DFT results

According to r2SCAN+rVV10, a single Ta atom adsorbed on Ru(0001) with a monolayer of H in the fcc hollow sites (remark: the adatom is metastable, as it's lower once it enters or rearranges the surface) has a nearest Ru neighbor distance at the minimum-energy binding site of 2.37 Å, a Δz from the clean surface's topmost atom, at the most stable binding site of 0.86 Å, a q_Bader at the most stable adsorption site of 1.04 e and an adatom local spin magnetic moment, magnitude, by Hirshfeld analysis at the energetically most favorable site of 0.00 Bohr magnetons.
According to HSE06 on r2SCAN geometries, an O atom (neighbours Ga at 1.83 Å (which has 3 O), Zn at 1.99 Å (3 O), In at 2.13 Å (5 O); 2.75 Å from the defect) at an O vacancy holding one H (charge -1; as H on metal; the missing O was bonded to 1 In, 2 Ga and 1 Zn; nearest metals Ga at 1.9 Å, Ga at 2.2 Å, In at 2.3 Å, Ga at 2.9 Å and Zn at 3.0 Å) in amorphous InGaZnO4 of low density (4.75 g/cm³) (remark: such values missed their lab check; a learned potential made the glass; metals trap two of the electrons, and in HSE06 such forms are almost never as stable as charge +1) has a ¹⁷O QCC (C_Q) of 4.59 MHz and a quadrupolar asymmetry of 0.20.
At the LC-ωPBE-D3(BJ)/SMD//B3LYP-D4 level, the aqueous cleavage of the Si-O bond of SiH2(OSiH3)-OSiH3 (a cluster model of hydrogen silsesquioxane) by acid hydrolysis with H3O⁺ (with 3 extra explicit water molecules and 1 M etchant, via an associative route) (remark: this method missed its lab check; probably too high, as the hydronium must stay beside the bond) shows a G_rel of the reactant complex (RC) at 25 °C, with the infinitely separated reactants set to zero of 41.2 kJ/mol, an activation free energy ΔG‡ from the isolated reactants to TS1 at 25 °C (H transfer with formation of the Si-O bond) of 79.1 kJ/mol, a free energy of the adduct intermediate relative to the isolated reactants at 25 °C of 67.6 kJ/mol, a Gibbs energy of the Si–O cleavage/H-transfer transition state TS2 at 25 °C relative to the reactants at infinite separation of 81.0 kJ/mol and a Gibbs energy ΔG of the post-reactive complex relative to the reactants at infinite separation (25 °C) of 51.2 kJ/mol.
At the r2SCAN+rVV10 level, an unsupported (110) nanosheet comprising 8 cationic layers of m-Hf0.5Zr0.5O2 (P21/c) (Hf planes alternating with Zr planes, H2O coverage: 4 per 38 Å² cell on each face) (remark: not checked against measurements; some molecules are loosely bound and turn easily; sensitive to the arrangement of H) shows a separation of cation layers 7 and 8 (layer 1 at the face with the higher vacuum level) of 1.546 Å.
At the r²SCAN level, an ordered alloy with Si on 1 of 8 N sites in AlN (P63mc) (wurtzite structure, neutral Al8N7Si cell of symmetry P3m1, in tension along [0001], other stresses relaxed) (remark: run without spin, though a magnetic state lies lower at the highest stress) shows an elastic strain energy per atom under a tensile strain of 10.4% of 105.1 meV per atom, an elastic strain energy per atom under a tensile strain of 10.7% of 110.8 meV per atom and an elastic strain energy per atom under a tensile strain of 11% of 115.6 meV per atom.
At the PBE0-D3(BJ)//ωB97X-D3(BJ) level, the gas-phase dissociative electron attachment e⁻ + iBu → Me2C=CH2 + H⁻ (parent molecule: isobutyl radical) (remark: not checked against measurements) shows a 0 K thermochemical threshold energy of 0.76 eV.
At the harmonic transition-state theory on RPBE//rev-vdW-DF2 level, the reaction Rh(Me-amd)(CO)* → Rh(CO)* + Me-amd* on Al/Rh-terminated RhAl(110) (Me-amd: N,N'-dimethylacetamidinate) shows a log10(kf/s⁻¹) at 200 °C of 11.4, a log10(kf/s⁻¹) at 300 °C of 11.8, a log10(kf/s⁻¹) at 400 °C of 12.0 and a log10 of the reverse reaction rate per site in s⁻¹ at unit coverages and 300 °C of 10.8.
At the LAK on r2SCAN geometries level, an O atom (bonded to 2 In and 2 Zn; 3.07 Å from the defect) at an O vacancy holding one H (charge +1; as H on metal; the missing O was bonded to 3 In and 1 Zn; nearest metals Zn at 1.6 Å, In at 2.1 Å, In at 2.6 Å, Zn at 3.0 Å and In at 3.0 Å) in amorphous In-Ga-Zn-O (In:Ga:Zn = 5:1:3) (remark: such values missed their lab check; a learned potential made the glass) shows a ¹⁷O QCC (C_Q) of -2.47 MHz.